Simulation summary

Calculations on NiGeO3 (R-3) with PBEsol yield a net spin moment of 0.00 Bohr magnetons per atom.

Calculations on Co₂Pt₃Ni₂ (I4mm, No. 107) (+2.4% uniaxial strain along [110]) with SOGGA yield a DOS within ~0.2 eV of E_F of 1.209 states/eV per atom, a spin polarisation of the electronic states near the Fermi level of -61.94 % and a highest spin magnetic moment among all atomic sites of 1.963 μ_B.

With EAM (force field), we obtain for Co₂PtCu (Pmmm, No. 47) a lowest optical phonon frequency at Γ (imaginary shown as negative) of 87.39 cm-1.

With rVV10, we obtain for C2N4O4S3 (C2/c) (at 4.5 GPa) a harmonic mean of the directional hole effective masses of 2.081 m₀.

With PBEsol, we obtain for MgBr₂ (Fm-3m, No. 225) (remark: doubtful: the cell is unstable against strain in DFT) an elastic tensor component C11 of 119.8 GPa, an elastic tensor component C12 of 4.96 GPa and an elastic tensor component C44 of -14.34 GPa.

With r2SCAN, we obtain for CaNi4O8 (R-3m) a unit cell dimension a of 5.665 Å, a lattice parameter c of 16.73 Å, a density of 4.318 g/cc and an average distance from each atom to its closest neighbor of 1.924 Å.

With OFR2, we obtain for BaPb2P2O8 (R3m) a ΔH_f of -2.25 eV per atom.

With mBEEF, we obtain for Y2ZrP3 (P-3m1) a ΔH_f of -1.70 eV per atom.